Calculated properties

r²SCAN+rVV10 gives Bi5 Cs1 Ti3 in P6/mmm, #191 a volume of 30.2 Å³/atom. r2SCAN predicts that the (10-10) surface of Tb3CuSnS7 in P63 (another cut) has a surface energy of 0.63 J/m2. band alignment (HSE06, as a correction to r²SCAN+rVV10) predicts that the (001) surface of F6 In1 Sc1 in P2/c, #13 (against: InP) has a barrier for electrons from InP by HSE06 at the most stable face of 1.31 eV, a barrier for holes from InP by HSE06 at the most stable face of 5.17 eV and a limiting barrier from InP by HSE06 of 1.31 eV. r2SCAN gives Cu12 La7 O36 Sr5 in C2, #5 a formation energy of -1.99 eV/atom.